ZrAs2O5 (#13) / r²SCAN+rVV10 / total magnetic moment per atom 0.00 μ_B/atom
ScVRh2 (#225) / DFT-r2SCAN / total magnetic moment per atom 0.00 μ_B/atom
K4CaTi4Te9 (#156) / DFT-r2SCAN / total magnetic moment per atom 0.12 μ_B/atom
Rb2K2TiSiF12 (R-3m) / DFT-r2SCAN / total magnetic moment per atom 0.00 μ_B/atom